{"formula": "NiPd₂PtSi₄", "sg": "Pm, No. 6", "xc": "PBEsol", "volume [Å³/atom]": 14}
{"formula": "indium nitride", "case": "+2.4% uniaxial strain along [0001], other dimensions held", "xc": "PBEsol+D3(BJ)", "energy relative to the unstrained cell [meV/atom]": 5.883, "uniaxial stress, positive in tension [GPa]": 5.375}
{"formula": "MoTiS4", "sg": "P-3m1", "case": "-1.5% biaxial strain in the (0001) plane", "xc": "PBE+D3(BJ)", "strain normal to the (0001) plane [%]": 0.517}
{"formula": "sulfur", "sg": "P3₂21, No. 154", "case": "-0.75% biaxial strain in the (0001) plane", "xc": "r²SCAN+D4", "calculated band gap [eV]": 2.2, "experiment": "unstrained S (orthorhombic, Fddd): band gap 2.6 eV"}
{"formula": "BaCCd₂Te", "sg": "P3m1, No. 156", "xc": "PET-MAD-S 1.6 (machine-learned potential)", "elastic constant C44 [GPa]": 30.85, "Poisson's ratio (Hill average)": 0.279, "longitudinal speed of sound in a polycrystal [km/s]": 3.647, "transverse speed of sound in a polycrystal [km/s]": 2.018, "elastic Debye temperature [K]": 226.1}
{"formula": "SSeZr", "case": "ultrathin sheet, +1% biaxial strain in its plane", "xc": "PBE", "mean electron mass [m_e]": 0.44}
{"formula": "Al₃In₂N₅", "sg": "R3m, No. 160", "case": "-1% biaxial strain in the (0001) plane", "xc": "LDA", "mean electron mass [m_e]": 0.18}
{"formula": "ε-FeSi-type nickel monosilicide", "xc": "r²SCAN", "remark": "doubtful: it includes the strain energy of another functional's geometry", "energy relative to the Pnma structure [meV/atom]": 99.73}
{"formula": "Si6O", "sg": "P-31m", "xc": "LDA", "density of states within about 0.2 eV of the Fermi level [states/eV per atom]": 0.353}
{"formula": "Mn2Fe2Ni", "sg": "Fmm2", "xc": "MEAM (force field)", "remark": "without LO-TO splitting", "top optical phonon [cm-1]": 262}
{"formula": "Ag11CuSn4", "sg": "Pmm2", "case": "+2.4% biaxial strain in the (001) plane", "xc": "PBE", "mean in-plane stress, positive in tension [GPa]": 2.181}
{"formula": "Ge₂SbScTe₂", "sg": "P4mm, No. 99", "xc": "PET-OMat-S (machine-learned potential)", "remark": "without LO-TO splitting", "top optical phonon [cm-1]": 203}